{"formula": "Ba3Y4O9", "sg": "R3", "xc": "HSE06", "total (electronic + ionic) dielectric constant": 23.4}
{"formula": "KMgBO3", "sg": "P213", "xc": "r2SCANh", "total (electronic + ionic) dielectric constant": 5.8}
{"formula": "HfGe2O6", "sg": "C2/c", "xc": "HSE06", "total (electronic + ionic) dielectric constant": 7.8}
{"formula": "NiVO3", "sg": "P-1", "xc": "r2SCAN+U, with HSE06's ε∞", "total (electronic + ionic) dielectric constant": 17.2}
{"formula": "CaIn2O4", "sg": "Fd-3m", "xc": "r2SCAN", "total (electronic + ionic) dielectric constant": 9.3}
{"formula": "BaW2O6", "sg": "C2/m", "xc": "r2SCANh", "total (electronic + ionic) dielectric constant": 13.2}
{"formula": "MgSc2O4", "sg": "Fd-3m", "xc": "r2SCAN", "total (electronic + ionic) dielectric constant": 13.9}
{"formula": "AgAlTe2", "sg": "I-42d", "xc": "r2SCAN+rVV10", "total (electronic + ionic) dielectric constant": 9.4}
{"formula": "PrLuO3", "sg": "Pnma", "xc": "r2SCANh", "total (electronic + ionic) dielectric constant": 24.8}
{"formula": "BaMg2S3", "sg": "Cmcm", "xc": "r2SCAN+rVV10", "total (electronic + ionic) dielectric constant": 13.4}
{"formula": "Ba2Ti6O11N2", "sg": "Cm", "xc": "r2SCANh", "total (electronic + ionic) dielectric constant": 41.1}
{"formula": "C5A3 (Ca5Al6O14)", "xc": "r2SCAN", "total (electronic + ionic) dielectric constant": 9.6}
{"formula": "Ba2ZnO2Cl2", "sg": "C2/m", "xc": "HSEsol", "total (electronic + ionic) dielectric constant": 11.6}
{"formula": "Mg3NiO4", "sg": "Pm-3m", "xc": "r2SCAN, with HSE06's ε∞", "total (electronic + ionic) dielectric constant": 9.9}
{"formula": "CaFe2O4-type CaGa2O4", "xc": "r2SCAN+rVV10", "total (electronic + ionic) dielectric constant": 14.1, "observed": "CaGa2O4 (phase not stated): static permittivity = 10.6 (ceramic, microwave frequency, sintered at 1275 C)"}
{"formula": "Ba2NH", "sg": "R-3m", "xc": "r2SCANh", "total (electronic + ionic) dielectric constant": 63.8}
{"formula": "NaCaP", "sg": "P-62m", "xc": "r2SCAN0", "total (electronic + ionic) dielectric constant": 16.6}
{"formula": "Zn4O(AsO4)2", "sg": "P21/c", "xc": "r2SCANh", "total (electronic + ionic) dielectric constant": 10.6}
{"formula": "Ag3TaTe4", "sg": "P-43m", "xc": "r2SCAN+rVV10", "total (electronic + ionic) dielectric constant": 7.2}
{"formula": "SrBON", "sg": "P2_1/c", "xc": "r2SCAN", "total (electronic + ionic) dielectric constant": 10.2}
{"formula": "KLuO2", "sg": "R-3m", "xc": "HSE06", "total (electronic + ionic) dielectric constant": 13.2}
{"formula": "MgInGaO4", "sg": "P4_122", "xc": "r2SCANh", "total (electronic + ionic) dielectric constant": 9.2}
{"formula": "ZnInGaO4", "sg": "R3m", "xc": "r2SCAN", "total (electronic + ionic) dielectric constant": 10.7}
{"formula": "Bi24Ta2O41", "sg": "P222", "xc": "r2SCAN", "total (electronic + ionic) dielectric constant": 55.1}